compound  space group  experiment  functional  result
MnRuAs (manganese ruthenium arsenide)  P4/nmm  -  r²SCAN  crystallographic density Dx 8.05 g/cm^3; signed distance to the hull of all other phases (positive above) 34 meV atom⁻¹; atomisation energy per atom 4.48 eV atom⁻¹; DOS at EF 0.44 per eV per atom
KBS2O8  P1  -  r²SCAN  crystallographic density Dx 2.64 g/cm^3; signed distance to the hull of all other phases (positive above) 52 meV atom⁻¹; atomisation energy per atom 4.69 eV atom⁻¹
ScOs  Pm-3m  -  r²SCAN  crystallographic density Dx 11.87 g/cm^3; atomisation energy per atom 6.42 eV atom⁻¹; DOS at EF 1.13 per eV per atom
ZrSnF6 (zirconium tin fluoride)  R-3  ZrSnF6 (phase not stated): density = 4.21 g/cm³ (298 K)  r²SCAN  crystallographic density Dx 3.30 g/cm^3; signed distance to the hull of all other phases (positive above) 82 meV atom⁻¹; atomisation energy per atom 5.13 eV atom⁻¹